Simulation summary

Task: estimate the r²SCAN+U result for NaFeO<sub>2</sub> (P4<sub>1</sub>2<sub>1</sub>2) (at T = 300 K).
Answer: phonon frequency below which 50% of the heat is carried for a grain size of 100 nm 68 cm⁻¹ and phonon frequency below which 90% of the heat is carried for a grain size of 100 nm 191 cm⁻¹